crystal & symmetry & system & method & remark & result \\
\hline
rhombohedral Bi$_3$Se$_4$ & R$\bar{3}$m, No. 166 & (0001) surface plane & r2SCAN+rVV10 & - & surface energy 0.16 J/m² \\
tetragonal Pt$_8$Al & I4/mmm, No. 139 & - & r²SCAN & - & energy of formation -0.34 eV per atom \\
monoclinic CaCu$_{12}$Be$_5$Ge$_6$Se$_{24}$ & C2, No. 5 & - & HSE06 & - & computed band gap 1.03 eV \\
monoclinic Zn$_3$Sn(CN$_2$)$_4$ & C2, No. 5 & - & G0W0 from r2SCAN (with r2SCAN's spin-orbit coupling added) & - & computed least direct gap by G0W0 with spin-orbit coupling 4.59 eV; computed excess of the least direct gap over the band gap by G0W0 with spin-orbit coupling 0.24 eV \\
hexagonal Li$_3$Ba$_4$CuP$_4$ & P6$_3$/mmc, No. 194 & - & r2SCAN+rVV10 & - & density 4.24 g/cm³; energy above competing phases 17 meV/atom; cohesive energy 3.72 eV/atom \\
rhombohedral Ca$_7$Cd$_4$Sb$_4$Te$_5$ & R$\bar{3}$m, No. 166 & (0001) surface plane & r2SCAN+rVV10 & - & surface energy 0.59 J/m² \\
monoclinic FeSb$_2$Se$_4$ & C2/m, No. 12 & - & r2SCAN+rVV10 & - & net moment 0.00 μB per atom \\
monoclinic Bi$_{16}$MoSb$_{15}$Te$_{48}$ & Cm, No. 8 & - & r2SCAN+rVV10 & - & volume 33.8 Å³ per atom \\
tetragonal Ca$_4$Pt & P4/nbm, No. 125 & - & r²SCAN & - & volume 33.6 Å³ per atom \\
Na3Ge3TaSi2O14 & P1 & - & derived from HSE06, and from the study of self-trapping (r2SCAN, with the carrier's self-interaction removed) & - & computed band gap less the depth of the self-trapped hole's level 2.38 eV \\
tetragonal Sc$_4$ZrN$_4$ & I4/m, No. 87 & hydrogen in an interstitial position & r²SCAN & - & binding energy of one added H atom 0.66 eV; volume that one added H atom takes up -0.5 Å³; change of the cell's net moment with one H atom added 0.00 μB \\
orthorhombic WSi & Pnma, No. 62 & - & r²SCAN & - & net moment 0.00 μB per atom \\
Th3SiS8 & I-42m & - & r2SCAN+rVV10 & - & volume 23.9 Å³ per atom \\
Zr24IrO47 & P1 & - & PBEsol & - & shear modulus 86 GPa; Young's modulus 225 GPa \\
cubic Sc$_4$As$_3$Te & Pm$\bar{3}$m, No. 221 & hydrogen in an interstitial position & r2SCAN+rVV10 & in a cell of 8 atoms & binding energy of one added H atom -0.80 eV; volume that one added H atom takes up 3.6 Å³ \\
monoclinic Ba$_5$Nb$_5$O$_{14}$ & P2/m, No. 10 & - & r²SCAN & - & largest atomic moment 0.43 μB; magnetisation 0.00 T; size of the spin polarisation at Fermi level 0.00 %; lead of parallel spins over the best other order -12 meV per magnetic atom \\